With r2SCAN+rVV10, we obtain for C11H15N5O2 (P-1) an effective electron mass at 18° to the a direction of 10 m_e and an effective electron mass at 17° to the ab-plane normal of 30 m_e. With DFT (r2SCAN), we obtain for NiPd3Ge2 (Ibam) a D(EF) of 0.16 per eV per atom. With DFT (r2SCAN), we obtain for ErCuW2O8 (P-1) an electron effective mass at 21° from [011] of 1.1 m_e, a conduction-band effective mass at 15° from the c axis of 1.6 m_e and a me* at 6° from the (100) plane normal of 6.2 m_e. With r2SCAN+U shifted to the HSE06 gap, we obtain for Sr2Cr2O7 (C2/m) a RI (long-wavelength limit) of 2.20, an electronic contribution to the dielectric constant of 4.82, a refractive index at 589 nm of 2.92, an optical anisotropy Δn in the long-wavelength limit of 0.729, an optical birefringence at 589 nm of 2.087 and an optical absorption edge at 1 μm⁻¹ (direct transitions only) of 2.26 eV. With r2SCAN+rVV10, we obtain for Ba4Bi5As2 (P2/m) an interband part of Im ε(ω) at a photon energy of 0.5 eV of 60, an interband part of Im ε(ω) at a photon energy of 0.75 eV of 32, an interband part of Im ε(ω) at a photon energy of 1 eV of 20, an interband part of Im ε(ω) at a photon energy of 1.25 eV of 18, an interband part of Im ε(ω) at a photon energy of 1.5 eV of 13 and an interband part of Im ε(ω) at a photon energy of 2 eV of 9.4. With DFT (r2SCAN), we obtain for BaAu3In2 (Cmcm) an Au–Au nearest-neighbor distance of 2.73 angstrom, a shortest Au–In distance of 2.73 angstrom and a shortest Ba–Au distance of 3.45 angstrom. Calculations on Sr2CaAsCl3 (P4/mmm) with r2SCAN+rVV10 yield an absolute value of the nuclear quadrupole coupling constant of calcium of 5.55 MHz, a highest ν_NQR(Ca) of 1.19 MHz, an EFG tensor eigenvalue Vzz for As of 3.10 ×10²¹ V/m², a η of the EFG at As of 0.00, an absolute value of the nuclear quadrupole coupling constant of arsenic of 23.3 MHz and a highest ν_NQR(As) of 11.7 MHz. Calculations on Cs3Bi2UTe6 (C2/m) with r2SCAN+rVV10 yield a mean Bader effective charge QB of Cs of 0.75 e, a mean Bader effective charge QB of Bi of 0.89 e, a mean Bader effective charge QB of U of 1.73 e and a mean Bader effective charge QB of Te of -0.96 e. With DFT (r2SCAN), we obtain for Ho2Pt (Pnma) a formation enthalpy of -1.1 eV per atom. Calculations on Au6ZnGe2 (C2/m) with DFT (r2SCAN) yield an elastic constant C44 of 6.9 GPa, an elastic constant C55 of 19.7 GPa, an elastic constant C66 of 21.6 GPa, an elastic constant C15 of -21.4 GPa, an elastic constant C25 of -6.7 GPa and an elastic constant C35 of -1.6 GPa. Calculations on FeGaCl5 (C2/c) with r2SCAN+U+rVV10 yield a splitting between the top valence band and the next same-spin band of 0.38 eV. With DFT (r2SCAN), we obtain for Sr4RhCu3 (Pmm2) a Re(ε) at 633 nm of -3.2 and an imaginary permittivity ε″ at 633 nm of 12. Calculations on V6IrPt (Pm-3) with DFT (r2SCAN) yield a DOS at the Fermi level (SOC included) of 0.95 per eV per atom and a binding energy per atom relative to free atoms (SOC included) of 5.45 eV per atom. With DFT (r2SCAN), we obtain for Mg2NiSn2 (I4_1/amd) an EFG tensor eigenvalue Vzz for Mg of 0.80 ×10²¹ V/m², a η of the EFG at Mg of 0.38, an absolute value of the nuclear quadrupole coupling constant of magnesium of 3.83 MHz, a highest ν_NQR(Mg) of 1.12 MHz, an EFG tensor eigenvalue Vzz for Ni of 0.99 ×10²¹ V/m² and a η of the EFG at Ni of 0.00. With r2SCAN+rVV10, we obtain for monoclinic niobium(IV) telluride (C2/m) a mean Bader effective charge QB of Nb of 1.14 e and a mean Bader effective charge QB of Te of -0.57 e. With DFT (r2SCAN), we obtain for Ca8RuAg2 (Cm) a mean Bader effective charge QB of Ca of 1.06 e, a mean Bader effective charge QB of Ru of -3.58 e and a mean Bader effective charge QB of Ag of -2.46 e.